{"formula": "SnBrF", "sg": "Pnma", "xc": "r2SCAN+rVV10", "density [g/cm³]": 4.97, "cohesive energy [eV/atom]": 3.60}
{"formula": "Li₂NiP₂", "sg": "No. 63", "xc": "r2SCAN+rVV10", "density [g/cm³]": 2.58, "energy above competing phases [meV/atom]": 199, "cohesive energy [eV/atom]": 3.53}
{"formula": "Zr₃CCl₄", "sg": "No. 156", "xc": "vdW-DF3-opt2", "density [g/cm³]": 4.61, "energy above competing phases [meV/atom]": 1, "states at Fermi level [per eV per atom]": 0.21}
{"formula": "Zr₄FeP", "sg": "No. 124", "case": "spin-unpolarized", "xc": "DFT (r2SCAN)", "density [g/cm³]": 6.66, "cohesive energy [eV/atom]": 5.63, "states at Fermi level [per eV per atom]": 1.163}
{"formula": "antimony sulfochloride (SbSCl)", "sg": "No. 33", "xc": "r2SCAN+D4", "density [g/cm³]": 4.07, "energy above competing phases [meV/atom]": -8}
{"formula": "BeGa2Se4", "sg": "I-4", "xc": "DFT (r2SCAN)", "density [g/cm³]": 4.92, "energy above competing phases [meV/atom]": -8, "cohesive energy [eV/atom]": 3.58}
{"formula": "ThCu₂P₂", "sg": "No. 164", "xc": "r2SCAN+rVV10", "density [g/cm³]": 7.82, "energy above competing phases [meV/atom]": 37, "cohesive energy [eV/atom]": 5.21}
{"formula": "Hf₃HF₁₁", "sg": "No. 45", "xc": "DFT (r2SCAN)", "density [g/cm³]": 6.71, "cohesive energy [eV/atom]": 5.77}